{"formula": "In3AlP2As2", "sg": "C2", "case": "neutral Al-on-As antisite, 32-atom cell, from the pure elements", "xc": "r²SCAN", "remark": "doubtful", "defect formation enthalpy ΔHf [eV]": 2.99}
{"formula": "La3Pd2Ag", "sg": "#167", "case": "neutral antisite silver on the palladium sublattice, supercell size: 24 atoms, reference: pure elements", "xc": "r²SCAN+D3(BJ)-ATM", "defect formation enthalpy ΔHf [eV]": 1.33}
{"formula": "MnPd14Ga", "sg": "#123", "case": "neutral hydrogen in an interstitial position, supercell size: 32 atoms, reference: pure elements", "xc": "LDA", "remark": "doubtful: it includes the strain energy of another functional's geometry", "defect formation enthalpy ΔHf [eV]": -0.62}
{"formula": "ordered In0.25Al0.75As0.5Sb0.5", "sg": "#160", "case": "neutral antimony vacancy (site 2 of 2), supercell size: 32 atoms, reference: pure elements", "xc": "r²SCAN", "defect formation enthalpy ΔHf [eV]": 3.82}
{"formula": "Si4C", "sg": "#5", "case": "neutral silicon vacancy (site 2 of 5), Si-rich environment, 40 atoms per supercell", "xc": "rMS-RPBEl", "remark": "doubtful: it includes the strain energy of another functional's geometry", "defect formation enthalpy ΔHf [eV]": 3.14}
{"formula": "Mg3Zn4S2Se5", "sg": "R3m", "case": "neutral S interstitial, 42-atom cell, from the pure elements", "xc": "LDA", "remark": "doubtful: it includes the strain energy of another functional's geometry", "defect formation enthalpy ΔHf [eV]": 0.95}
{"formula": "FeAlGe", "sg": "#107", "case": "neutral antisite germanium on the iron sublattice, supercell size: 27 atoms, reference: pure elements", "xc": "PBEsol", "defect formation enthalpy ΔHf [eV]": 3.76}
{"formula": "Hf3Ru4Al", "sg": "#166", "case": "neutral ruthenium vacancy (8-fold site), supercell size: 32 atoms, reference: pure elements", "xc": "PBEsol", "defect formation enthalpy ΔHf [eV]": 2.05}
{"formula": "NiSiP2", "sg": "#115", "case": "neutral antisite silicon on the phosphorus sublattice, supercell size: 32 atoms, reference: pure elements", "xc": "LDA", "remark": "doubtful: it includes the strain energy of another functional's geometry", "defect formation enthalpy ΔHf [eV]": 1.00}
{"formula": "Cu2InSe2S", "sg": "#9", "case": "neutral antisite sulfur on the selenium sublattice (next to 2 Cu and 2 In), supercell size: 36 atoms, reference: pure elements", "xc": "PET-OMAD-S (machine-learned potential)", "defect formation enthalpy ΔHf [eV]": -0.19}
{"formula": "Sn3SbBi3", "sg": "#2", "case": "neutral bismuth vacancy (next to 2 Bi, 1 Sb and 3 Sn), supercell size: 28 atoms, reference: pure elements", "xc": "PBEsol", "defect formation enthalpy ΔHf [eV]": 0.85}
{"formula": "Cd7S5Se2", "sg": "#119", "case": "neutral selenium self-interstitial, supercell size: 28 atoms, reference: pure elements", "xc": "r²SCAN", "defect formation enthalpy ΔHf [eV]": 1.73}
{"formula": "Ba4Rh2AuZn", "sg": "#187", "case": "neutral zinc vacancy, supercell size: 32 atoms, reference: pure elements", "xc": "r²SCAN", "defect formation enthalpy ΔHf [eV]": 0.93}
{"formula": "Ba2TaRuO6", "sg": "#123", "case": "neutral carbon in an interstitial position, supercell size: 30 atoms, reference: pure elements", "xc": "HSE06", "remark": "doubtful: it includes the strain energy of another functional's geometry", "defect formation enthalpy ΔHf [eV]": 2.91}
{"formula": "TcF2Cl2", "sg": "#65", "case": "neutral chlorine vacancy, supercell size: 30 atoms, reference: pure elements", "xc": "rev-vdW-DF2", "remark": "doubtful: it includes the strain energy of another functional's geometry", "defect formation enthalpy ΔHf [eV]": 3.01}
{"formula": "In5AlAs6", "sg": "#5", "case": "neutral indium vacancy (site 1 of 5), supercell size: 36 atoms, reference: pure elements", "xc": "r²SCAN", "defect formation enthalpy ΔHf [eV]": 3.93}
{"formula": "Pb3CdSn3Te7", "sg": "#1", "case": "neutral antisite tellurium on the tin sublattice (site 3 of 3), supercell size: 28 atoms, reference: pure elements", "xc": "SOGGA", "remark": "doubtful: it includes the strain energy of another functional's geometry", "defect formation enthalpy ΔHf [eV]": 1.17}
{"formula": "Sc3AsTe2", "sg": "#15", "case": "neutral antisite tellurium on the scandium sublattice (site 2 of 2), supercell size: 36 atoms, reference: pure elements", "xc": "r²SCAN", "defect formation enthalpy ΔHf [eV]": 3.01}
{"formula": "Sr2Ag4ZnAl3", "sg": "#115", "case": "neutral strontium vacancy, supercell size: 40 atoms, reference: pure elements", "xc": "PBEsol+D3(BJ)", "remark": "doubtful: it includes the strain energy of another functional's geometry", "defect formation enthalpy ΔHf [eV]": 3.96}
{"formula": "CrAl7", "sg": "Fm-3m", "case": "neutral Al-on-Cr antisite, 32-atom cell, Al-rich", "xc": "MACE-MPA-0 (machine-learned potential)", "defect formation enthalpy ΔHf [eV]": 0.11}
{"formula": "MgZn3SeTe3", "sg": "Cm", "case": "neutral Te-on-Se antisite, 32-atom cell, from the pure elements", "xc": "PBEsol", "defect formation enthalpy ΔHf [eV]": 0.53}
{"formula": "La9In3C2", "sg": "#164", "case": "neutral indium self-interstitial, supercell size: 28 atoms, reference: pure elements", "xc": "SevenNet-0 (machine-learned potential)", "defect formation enthalpy ΔHf [eV]": 0.52}
{"formula": "Cu9ZnGa2", "sg": "#123", "case": "neutral copper vacancy (site 1 of 4), supercell size: 48 atoms, reference: pure elements", "xc": "HSE06", "remark": "doubtful: it includes the strain energy of another functional's geometry", "defect formation enthalpy ΔHf [eV]": 0.90}
{"formula": "HfTi2Si2", "sg": "#127", "case": "neutral carbon in an interstitial position, supercell size: 30 atoms, reference: pure elements", "xc": "r²SCAN+SOC", "remark": "doubtful: it includes the strain energy of another functional's geometry", "defect formation enthalpy ΔHf [eV]": 0.04}